Calculated properties

hydroxylated α-Al2O3(0001), with 15.3 bridging OH per nm², adsorbed product of the step OH* + aniline → NHPh* + H2O, coverage 0.73 per nm² | r²SCAN on r²SCAN+rVV10 geometries (remark: the product may have lower forms) | vacuum-level shift upon adsorption (vs. the adsorbate-free surface) 0.34 eV
AlN(10-10), with one NH2 on each top Al and one H on each top N, adsorbed product of the step N-H* + AlMe2Cl → N-AlMeCl* + CH4, coverage 1.08 per nm² | r²SCAN on r²SCAN+rVV10 geometries (remark: the product may have lower forms) | vacuum-level shift upon adsorption (vs. the adsorbate-free surface) 0.53 eV
α-cristobalite SiO$_{2}$ (101) with silanol number α$_{OH}$ = 4.9 nm⁻² (single silanols), adsorbed product of the step O-HfCl3* + O → O-HfOCl2* + Cl (earlier: HfCl4 binds at O-H and loses Cl as HCl), areal coverage of 0.61 per square nanometer | r²SCAN on r²SCAN+rVV10 geometries (remark: the product may have lower forms) | vacuum-level shift upon adsorption (vs. the adsorbate-free surface) 0.29 eV
hydroxylated ($\bar{1}$11) surface of monoclinic HfO$_{2}$ with 2.3 terminal and 2.3 bridging OH groups per nm², adsorbed product of the step O-H* + Hf(NEtMe)4 → O-Hf(NEtMe)3* + HNEtMe, areal coverage of 0.76 per square nanometer | r²SCAN on r²SCAN+rVV10 geometries (remark: the product may have lower forms) | vacuum-level shift upon adsorption (vs. the adsorbate-free surface) -0.63 eV
amorphous Si$_{3}$N$_{4}$ with areal densities of 4.3 × 10¹⁴ NH$_{2}$/cm² and 4.3 × 10¹⁴ NH/cm², intact adsorbed GaMe3, areal coverage of 0.86 per square nanometer | r²SCAN on r²SCAN+rVV10 geometries (remark: one small patch, and a learned potential made the glass; the surface is metastable, as it has a lower form) | vacuum-level shift upon adsorption (vs. the adsorbate-free surface) 0.80 eV
adsorbate-free Si(100) with buckled Si-Si dimers in a p(2×2) arrangement, reacted AlEt3 (split into C4H10Al (on Si) and C2H5 (on Si)), areal coverage of 0.85 per square nanometer | r²SCAN on r²SCAN+rVV10 geometries (remark: other products may be lower) | vacuum-level shift upon adsorption (vs. the adsorbate-free surface) -0.31 eV
amorphous InGaZnO$_{4}$ with a surface OH density of 6.9 nm⁻², adsorbed product of the step O-ZrCl3* + H2O → O-ZrCl2(OH)* + HCl (earlier: ZrCl4 binds at O-H and loses Cl as HCl), areal coverage of 0.86 per square nanometer | r²SCAN on r²SCAN+rVV10 geometries (remark: one small patch, and a learned potential made the glass; the surface is metastable, as it has a lower form; the product may have lower forms) | vacuum-level shift upon adsorption (vs. the adsorbate-free surface) 1.37 eV